1. Sc₅Ru₄Ga (space group P4/mmm, No. 123), Zn_Ga defect, 1-in-4 replacement: DFT (r2SCAN) (remark: doubtful) substitutional energy 0.48 eV
2. TiAl3-type Pd₃In (space group I4/mmm, No. 139), Hg_In defect, 1-in-8 replacement: BEEF-vdW (remark: doubtful: it includes the strain energy of another functional's geometry) substitutional energy 1.40 eV
3. L12 TaRh₃, Mo_Rh defect, 1-in-24 replacement: r2SCAN+SOC substitutional energy 1.24 eV
4. ZrTi₂SnS₈ (space group P2/m, No. 10), Ga_Sn defect, 1-in-4 replacement: r2SCAN+D3(BJ)+SOC (remark: doubtful: it includes the strain energy of another functional's geometry) substitutional energy 0.30 eV